First-principles data

- a (11-22) grain boundary in Ru with C in hole 1: r²SCAN (our DFT code, on a learned potential's structure, transmission mesh ang: 130) specific resistance γR 0.417 fΩ m²
- a-Ti0.50Si0.50/Si (contact sample 6, dopant: B_Si, plane 4, site 3, NN: 4 Si): r²SCAN (VASP, relaxed, k points: 4) E_seg (bulk → site) -0.32 eV, electron injection barrier shift 0.697 eV, volume change on adding the dopant -10.7 Å^3
- a Σ17(410) grain boundary in Cu with S for its roomy atom: r2SCAN meta-GGA grain boundary excess volume 0.982 angstrom, specific resistance γR 0.766 fΩ m²
- B for Ge in the film (site 3, with 5 Ti, 1 Ge and 1 Si as neighbours) at a contact of amorphous Ti0.50(Si,Ge)0.50 on Si0.5Ge0.5, sample 13: HSE06 (VASP, unrelaxed) E_seg (bulk → site) -0.61 eV, electron injection barrier shift 0.005 eV